DFT results

Within PET-MAD-S 1.6 (machine-learned potential), a neutral La vacancy (next to 10 Mg and 3 Pt) in Mg4La2PtCu [Amm2] (32-atom cell, from the pure elements) is found to have an E_f of 2.65 eV.
P substituting for Se (10-fold site) in Sr2Bi2O2Se3 [C2/m] (1 in 9) was studied in DFT-r2SCAN, where its substitution energy equals 2.18 eV.
Within LC-ωPBE, Er substituting for Mg in zinc-blende magnesium selenide (1 in 27) is found to have a largest local spin magnetic moment μ_spin of 1.975 Bohr magnetons.
NiAuSnSb [P3m1] was studied in MACE-MPA-0 (machine-learned potential), where its heat of formation equals -0.21 eV per atom.